Simulation summary

- rhombohedral perovskite BiAlO3, substitutional tantalum impurity at the aluminum site, 1/8 substitution: PBEsol (remark: doubtful: the cell may not be fully relaxed) theoretical widest gap near the Fermi level 2.360 eV, theoretical gap between filled and empty levels 0.000 eV
- Li4Y3LuPt4Ge4 (P-43m): HSE06 theoretical band gap 1.08 eV
- Rb2AgFeF6 (Fm-3m), Mg substituting for Ag, 1 in 4: PBEsol (remark: not the ground state) largest spin moment on one atom 4.039 μB
- ScRh6Ga5 (010) (Cmmm, #65), film thickness 12.8 Å: MS0 (remark: doubtful: it includes the strain energy of another functional's geometry) surface energy 1.62 J/m2
- Na10LiCuAs4 (P2/m, #10): optPBE-vdW theoretical band gap 0.23 eV
- Ta2MoPd (P4/mmm), W substituting for Ta, 1 in 16: r2SCAN density of states within about 0.4 eV of the Fermi level 0.759 states/eV per atom
- Mg3VRh4 (R-3m, #166): HSEsol density of states within about 0.4 eV of the Fermi level 0.339 states/eV per atom
- Ni5Al3 (Cmmm): SOGGA11 (remark: doubtful: it includes the strain energy of another functional's geometry) formation energy -0.49 eV/atom